crystal, space group, functional, result
copper phosphate, #164, DFT-r2SCAN, shortest P–O bond length 1.49 angstrom; shortest Cu–O bond length 2.01 angstrom
thallium nickel palladium selenide (Tl2NiPd3Se6), #164, DFT-r2SCAN, shortest Ni–Se bond length 2.41 angstrom; shortest Pd–Se bond length 2.47 angstrom; shortest Tl–Pd bond length 3.02 angstrom
ZrCu2Ga3 intermetallic, #65, DFT-r2SCAN, Cu NQCC (absolute value) 13.0 MHz; max. NQR freq. (Cu) 6.50 MHz
Cr3NiRh6 intermetallic, #11, DFT-r2SCAN, mean atomic volume 13 Å³/atom